First-principles data

PBEsol ΔSCF on r²SCAN+rVV10 geometries predicts that a C atom (bonded to H and 2 C; one of 3 alike) of intact adsorbed pyridine on a-Si$_3$N$_4$ carrying 4.3 F and 4.3 NH per square nanometre (surface concentration Γ = 0.86 nm⁻²) (remark: not checked against measurements; one small patch, and a learned potential made the glass; the surface is metastable, as it has a lower form; less sure, as electrons probably drifted into a level that the hole pulls down) has a core-level C 1s binding-energy shift relative to C bonded to H and 2 C in gaseous pyridine, a mean over 3 such atoms of 0.31 eV.
r²SCAN on r²SCAN+rVV10 geometries gives the reaction C-C + HBr → C-Br + H-C of one molecule with one C-C bond in amorphous C$_{96}$H$_{54}$ (a-C:H, [H] = 36 at.%) (at the bond with the lowest TS energy found) (remark: barely checked against measurements; the glass is a bond-switching model; probably about 0.2 eV too low, to judge by coupled cluster on molecules; the molecule may have easier ways to react) an activation energy relative to the molecule's lowest-energy state next to the bond of 0.78 eV.
r²SCAN with half a core hole predicts that an O atom (neighbours In at 2.08 Å (which has 5 O), In at 2.09 Å (4 O), In at 2.18 Å (6 O); 2.61 Å from the defect) at an O vacancy (charge 0; the missing O was bonded to 3 In and 1 Zn; nearest metals In at 1.7 Å, Zn at 1.9 Å, In at 2.5 Å, In at 2.6 Å and In at 3.2 Å) in amorphous In-Ga-Zn oxide (In:Ga:Zn = 2:1:3) (remark: such values missed their lab check; a learned potential made the glass; includes a lasting rearrangement of the glass) has a shift in the O K-edge absorption threshold with respect to the same atom without the defect of -1.31 eV and an O K-edge absorption centroid shift relative to the same atom without the defect of -0.31 eV.
DFT-r2SCAN gives one H₂O impurity, intact or dissociated to a hydroxyl pair, in a-In-Ga-O (In:Ga = 2:1) (at a site beside a void where it rests at charge 0 as two hydroxyls, with O bonded to Ga at 2.05 Å, In at 2.15 Å, In at 2.35 Å, and O bonded to Ga at 2.10 Å, In at 2.13 Å, In at 2.23 Å) (remark: a learned potential made the glass; not checked against measurements, and a related check on crystals missed; one site in one model) a reaction energy for dissociation of the molecule into two hydroxyls of -1.07 eV.
r²SCAN+rVV10 on r²SCAN geometries predicts that an Ir atom dissolved interstitially in amorphous ZnSnO$_3$ (mean of per-cell minimum-energy sites) (remark: not checked against measurements; a learned potential made the glass; charge or spin leaves the guest in some cells; a charge between them is left out, as it didn't stay on the guest; inside a band) has a (3+/−) level relative to the valence band maximum of 1.36 eV.
binary-encounter-Bethe (BEB) theory on G0W0 levels//ωB97X-D3(BJ) gives gaseous Si(O)Me2 (name: dimethyloxosilicon) (remark: not checked against measurements) a total electron-impact ionization cross section at 12 eV of 0.273 Å², a total electron-impact ionization cross section at 15 eV of 1.19 Å², a total electron-impact ionization cross section at 20 eV of 3.72 Å², a total electron-impact ionization cross section at 30 eV of 7.34 Å², a total electron-impact ionization cross section at 50 eV of 10.3 Å² and a total electron-impact ionization cross section at 70 eV of 11.0 Å².
r²SCAN ΔSCF gives oxygen on the antimony site (O$_{Sb}$) in cubic gallium antimonide (charge +1, atom: Ga with 1 O at 2.02 Å and 3 Sb at 2.67 to 2.75 Å, 2.0 Å from the defect) (remark: such values missed their lab check, which had only other elements; one k-point can split like atoms by about 0.3 eV) a Ga 2p core-level binding energy shift from the defect-free crystal of 0.58 eV, a Ga 2p BE shift due to initial-state effects, relative to the perfect lattice of 0.40 eV and a final-state term of the Ga 2p CLS (referenced to the defect-free bulk) of 0.18 eV.
PBEsol on r²SCAN+rVV10 geometries predicts that a shorted capacitor of wurtzite Al0.67Sc0.33N (0001) between Ti-ended TiN(111) electrodes (8 cation planes thick, ordered alloy with zigzag chains of the rarer cation, rock-salt TiN strained to fit the film, abrupt single-domain model, with Pt in place of the metal of the electrode's first plane at its top interface) (remark: not checked against measurements; the electrode is strained by up to 5.6%; an electrode reconstructed) has a difference in electron barrier height averaged over both contacts (upward minus downward polarisation) of -0.16 eV and an energy per unit area for upward polarization relative to downward of -1.88 J/m2.
TASK gives a C vacancy near the interface of SiO2 on the polar faces of 4H-SiC (model 3) (6.4 Å into the 4H-SiC from interface 1, the Si face, (0001), of 4H-SiC against SiO2, at a site bonded to 4 Si) (remark: one site in one model; the same calculation in HSE06 missed its lab check) an effective electron correlation energy, U_eff, of the defect in charge state +1 of 0.05 eV, an effective electron correlation energy, U_eff, of the defect in charge state 0 of 1.20 eV and an effective electron correlation energy, U_eff, of the defect in charge state -1 of -0.16 eV.
DD-r²SCAN gives the fluorine-vacancy pair (F$_{O}$–v$_{O}$) in alpha-quartz silica (P3$_2$21, trigonal) (spin state with total moment 1 μB for defect charge 0 and 0 μB for defect charge -1, metastable form of the defect at charge 0) (remark: it has rearranged away from the named sites) a configuration-coordinate difference ΔQ between the q = 0 and q = -1 equilibrium geometries of 7.90 amu^½ Å and a largest shift in atomic position between the relaxed 0 and -1 charge states of 0.74 Å.
rev-vdW-DF2 gives the reaction ZrCp2Cl2* + AlCl2* → ZrCp2Cl* + AlCl3* on Al-terminated D023-ZrAl3(110) (remark: this method missed its lab check; a lower minimum lies just before the saddle; the top lies below the separated reactants or products) an energy barrier measured from the isolated adsorbed reactants of -0.21 eV.
DFT-r2SCAN gives WSi$_2$ (C11b), (114)[1$\bar{1}$0] symmetric tilt GB, Ti on W site (W-site substitution at the site of greatest compression, GB area per solute 0.82 nm²) (remark: not checked against measurements) a segregation energy relative to a substitutional site in bulk WSi$_2$ (negative = favorable segregation) of -0.09 eV.
HSE06 ΔSCF on r²SCAN geometries predicts that the copper-vacancy pair (Cu$_{Ga}$–v$_{As}$) in zinc-blende gallium arsenide (charge +1, atom: Ga with 3 As at 2.39 to 2.40 Å, 3.0 Å from the defect) (remark: such values missed their lab check, which had only other elements; one k-point can split like atoms by about 0.3 eV) has a Ga 2p core-level binding energy shift from the defect-free crystal of 0.90 eV.
r²SCAN+rVV10 predicts that the etch step O2(g) → O (on 1 Mo and 1 S) + O (on 3 Mo) (O2 breaking its O-O bond) on 1L MoS$_2$ with a top-layer S vacancy concentration of 1/16 (A$_{cell}$ = 1.40 nm²) (remark: charges from the smooth valence density) has a total Bader charge Q of the gas-derived atoms in the TS structure of -1.51 e and an overall Bader (AIM) charge on the atoms of gas-phase origin with the products adsorbed on the surface of -2.17 e.
DD-r²SCAN gives W on Si's site in 3C-SiC (F-43m) (net spin 0 μB at charge +2 and 1 μB at charge +1) (remark: such values missed their lab check) a structural relaxation energy of the q = +2 state from the atomic positions of the q = +1 state of 0.33 eV, a S$_{HR}$ in charge state +2, from the geometry of charge state +1 of 3.9, a ħω_eff, charge state q = +2, along the +2/+1 configuration coordinate of 79 meV, a structural relaxation energy of the q = +1 state from the atomic positions of the q = +2 state of 0.33 eV, a S$_{HR}$ in charge state +1, from the geometry of charge state +2 of 3.9 and a ħω_eff, charge state q = +1, along the +2/+1 configuration coordinate of 78 meV.
DFT-PBEsol predicts that a single Cu adatom at a B step (with a triangular microfacet) of Re(0001) (remark: the same calculation in r2SCAN+rVV10 missed its lab check on metal adatoms) has a ΔE$_{ads}$ at the bottom of the step, from the free atom (negative for exothermic adsorption) of -4.147 eV.
harmonic transition-state theory on rev-vdW-DF2 gives the elementary step SiH$_4$* → SiH$_3$* + H* on the Si termination of TaSi$_2$(10$\bar{1}$2) at 6.5 nm⁻² I precoverage (slab cell with a surface area of 1.53 nm²) (remark: this method missed its lab check on clean surfaces' barriers; the surface itself rearranges; an adsorbed state may be short-lived; the barrier may be far too high, as the path may not begin at the reactant's lowest pose; the layer rearranges into a higher form than its reference, and a lower one may exist; the search may have missed a lower arrangement of the layer; getting through the layer probably has a higher barrier) a log10(k$_1$/s⁻¹), forward step, T = 200 °C of -0.5, a log10(k$_1$/s⁻¹), forward step, T = 300 °C of 1.3 and a log10(k$_1$/s⁻¹), forward step, T = 400 °C of 2.6.
r²SCAN ΔSCF gives an In atom (neighbours O at 2.07, 2.11, 2.19 and 2.26 Å; H at 1.80 and 2.44 Å; nearest metal Zn at 3.07 Å; 1.8 Å from the defect) at an O vacancy holding two H (charge 0; as two H on metals; the missing O was bonded to 1 In, 1 Ga and 2 Zn; nearest metals In at 2.1 Å, Zn at 2.1 Å, Zn at 2.1 Å, Ga at 2.5 Å and Zn at 3.4 Å) in In-Ga-Zn oxide (amorphous, 1:1:2 metal atomic ratio) (remark: not checked against measurements; a learned potential made the glass) a XPS chemical shift ΔE$_b$ of the In 3d level relative to its mean in the defect-free film of 0.12 eV.
DFT-HSE06 predicts that the magnesium-magnesium pair (Mg$_{Al}$–Mg$_{Al}$) in theta-alumina (charge 0, spin 1, on the Al site with 6 O at a mean 1.93 Å and the Al site with 6 O at a mean 1.93 Å, about Ci symmetry, nucleus: O with 3 Al at 1.77 to 1.88 Å, 2.61 Å from the atom with the most spin, mean of 2 alike) has a site-projected net spin of p character (PAW sphere) of 0.050 electrons.
DFT-r2SCAN gives near-interface N vacancy in Al$_2$SiO$_5$/GaN(0001) (d = 4.1 Å from interface 1 into GaN, (0001) Ga-face of GaN abutting Al$_2$SiO$_5$, NN: 4 Ga) (remark: one site in one model; shallow levels aren't counted) an energetically favoured charge state with E$_F$ at the top of the GaN valence band of 1 e and a stable charge q at the GaN conduction-band edge Fermi level position of 0.00 e.
PBEsol on HSE06 geometries gives the carbon-cadmium pair (C$_{P}$–Cd$_{In}$) in cubic indium phosphide (F$\bar{4}$3m, cubic) (charge -1, spin 1/2, about C3v symmetry, nucleus: In with 4 P at 2.55 to 2.56 Å, 4.68 Å from the atom with the most spin, mean of 3 alike) (remark: the isotropic part lacks core polarization) a ¹¹⁵In isotropic hyperfine constant of -15.8 MHz and an anisotropic ¹¹⁵In hyperfine interaction constant b (A∥ = a + 2b) of -0.45 MHz.
DFT-HSE06 gives the sulfur-strontium pair (S$_{O}$–Sr$_{Hf}$) in baddeleyite-type hafnium oxide (most stable geometry for each charge state) (remark: not checked against measurements) a relaxation volume of the defect with charge 0 of 14.6 Å3, a dE_f/dε for biaxial strain in the (001) plane, tension positive, q = 0 of -400 meV/% and a formation energy change per unit tensile strain under [100] uniaxial stress, defect charge 0 of -122 meV/%.
r²SCAN+rVV10 gives the reaction OH(surface) + 1/2 F2(g) → F(surface) + 1/2 O2(g) + 1/2 H2(g) on Ge(100)-(2×1) with one OH and one H on each dimer, all OH on the same side of the dimer row, after replacing 1.6 OH per nm² by F (1.28 nm² slab cell) (remark: this method missed its lab check on metals) an avg. reaction energy, zero to current coverage of -0.61 eV.
HSE06 on r²SCAN geometries predicts that interstitial H (charge 0; with a neutral H atom or a hole on O) in amorphous Ga-Zn oxide (Ga:Zn = 5:1) (remark: not checked against measurements; a learned potential made the glass; such forms are almost never the stable ones) has a total In, Ga and H hyperfine broadening of the ESR signal (1σ), average of 6 sites of 21.4 mT, a total In, Ga and H hyperfine broadening of the ESR signal (1σ), lowest of 6 sites of 20.3 mT, an rms width of the whole ESR spectrum from In, Ga and H hyperfine splittings (largest of 6 sites) of 22.7 mT and a 1σ scatter over 6 sites in the square root of the second central moment of the full ESR spectrum from In, Ga and H hyperfine splittings of 0.9 mT.
r²SCAN+rVV10 predicts that the reaction Cl* + H* → HCl(g) (recombinative desorption) at an adatom and the nearest rest atom (Ge-Cl and Sn-H) on otherwise clean germanium(111)-2×2 with adatoms (in-plane supercell area 1.66 nm²) has a transition-state interatomic distance of the Cl–H bond made in the reaction of 1.62 Å, a R(Sn-H) in the transition-state geometry, bond broken of 1.96 Å, a R(Ge-Cl) in the transition-state geometry, bond broken of 2.65 Å and a minimum possible magnitude of the imaginary frequency at the saddle point of 502 cm⁻¹.
ωB97M-V/C-PCM//B3LYP-D4 gives the O-O-bond-conserving cleavage of the Si-N bond of Si(NHSiH$_3$)$_2$(NH$_2$)-NH$_2$ by anionic HO$_2$⁻ in water (cluster model of silicon nitride) (1 M etchant, 3 more waters treated explicitly, associative channel) (remark: this method missed its lab check) a product-complex free energy at 25 °C, referenced to the free reactants of -41.1 kJ/mol.
DFT-r2SCAN gives an O atom (bonded to 3 In; 1.60 Å from the defect) at interstitial H (charge -1; as a hydroxyl; nearest metals Zn at 2.3 Å, In at 2.4 Å, In at 2.5 Å, In at 3.0 Å and In at 3.2 Å) in In-Ga-Zn oxide (amorphous, 3:1:1 metal atomic ratio) (remark: such values missed their lab check; a learned potential made the glass; it may ionize in a larger cell; metals trap two of the electrons, and in HSE06 such forms are almost never as stable as charge +1) a nuclear quadrupole coupling constant C_Q of ¹⁷O of 4.46 MHz and a quadrupolar asymmetry of 0.74.
DFT-r2SCAN predicts that a Zn atom (bonded to 4 O; 3.45 Å from the defect) at interstitial H (charge +1; as a hydroxyl; nearest metals Ga at 2.5 Å, Zn at 2.6 Å, Zn at 2.7 Å, Ga at 2.8 Å and Zn at 3.0 Å) in amorphous oxide of Ga and Zn in the atomic ratio 1:2 (remark: such values missed their lab check; a learned potential made the glass; includes a lasting rearrangement of the glass) has a C_Q (e²qQ/h) of ⁶⁷Zn of -16.8 MHz and a quadrupolar asymmetry of 0.14.
transition-state theory with Eckart tunneling on ωB97M-V//ωB97X-D3(BJ) predicts that the bimolecular gas-phase abstraction step CH$_3$ + SiCl(CH$_3$)$_3$ → CH$_4$ + SiCl(CH$_2$)(CH$_3$)$_2$ has a log₁₀ reaction probability per collision (100 °C, high-pressure limit) of -9.7, a log₁₀ reaction probability per collision (200 °C, high-pressure limit) of -8.7, a log₁₀ reaction probability per collision (300 °C, high-pressure limit) of -7.9 and a log₁₀ reaction probability per collision (400 °C, high-pressure limit) of -7.3.
DFT-r2SCAN predicts that a Ge dangling bond with mixed back-bonding (two Si, one Ge) near SiO$_2$-covered relaxed Si$_{0.5}$Ge$_{0.5}$(001) (1.4 Å into the Si0.5Ge0.5 from interface 1, total charge 0, reaction: Ge-F + H2O → Ge-OH + HF) (remark: one path at one site in one model; only H's modes are counted, with one too many at the saddle; not checked against measurements) has a ZPE correction to the forward barrier (H) of 0.001 eV, a zero-point vibrational energy (ZPVE) correction to the forward barrier height, deuterium case of 0.001 eV, a zero-point correction to the reverse barrier with hydrogen of 0.032 eV, a ΔZPE of the reverse barrier with deuterium of 0.023 eV, a zero-point energy correction to the reaction energy, with hydrogen of -0.032 eV and a ZPE correction to ΔE$_{rxn}$ with D in place of H of -0.022 eV.
B3LYP-D4/C-PCM predicts that the intermediate in the aqueous oxidation of the Si-Si bond of Si(OH)-Si at a corner of a ten-atom cage cut from silicon and capped with H, as on a (111) face (a cluster model of silicon) by H2O2 with F⁻ (3 further explicit waters, etchant at 1 mol/L, its parts already together, multistep oxidation; at this point: adduct) has a Si–Si distance to the leaving group of 2.379 Å.
DFT-PBEsol gives gold on the aluminum site (Au$_{Al}$) in w-aluminum nitride (neutral charge state, spin magnetic moment 2 μ$_B$) (remark: its small supercell probably lowers the symmetry; rough, as its electronic state depends on the k-points; sensitive to a small gap between the defect's levels) an on-site spring constant k$_{min}$ of gold in the most compliant direction of 6.8 eV/Å², an Au self-force constant in the principal direction of intermediate stiffness of 10.3 eV/Å² and an on-site IFC of Au (stiffest axis) of 10.9 eV/Å².